## rock-salt lead monoselenide [Fm-3m], +1.6% uniaxial strain along [110], other dimensions held
PET-MAD-S 1.6 (machine-learned potential) results
energy difference ΔE with respect to the unstrained lattice: 1.745 meV atom⁻¹
uniaxial tensile stress (negative in compression): 1.158 GPa

## YAl7N8 [P3m1]
MS2 results
effective mass of electrons: 0.46 m0

## In4GaAlP6 [Cm]
r2SCAN+D3(BJ) results
mean atomic volume: 24 Å^3/atom

## tetragonal Ga4PBi2Sb [I-42m], +4.5% uniaxial strain along [001]
DFT (PBEsol) results
energy difference ΔE with respect to the unstrained lattice: 9.241 meV atom⁻¹
uniaxial tensile stress (negative in compression): 2.506 GPa

## hexagonal Ir3GdB3Si [P63/m]
PBE+U results
mean atomic volume: 13 Å^3/atom

## TaWCo6 [P-6m2], +1.5% biaxial strain in the (11-20) plane, other dimensions held
EAM (force field) results
energy difference ΔE with respect to the unstrained lattice: 6.631 meV atom⁻¹
average of the two in-plane principal stresses (tension taken as positive): 5.624 GPa

## rhombohedral Al3InO6 [R-3]
r2SCAN meta-GGA results
calculated band gap: 4.2 eV

## NbTi5C2N2 [C2], -1% biaxial strain in the (001) plane
r2SCAN meta-GGA results
longest N bond length in the first coordination shell: 2.135 Å
ε_zz (z normal to the (001) plane): 0.653 %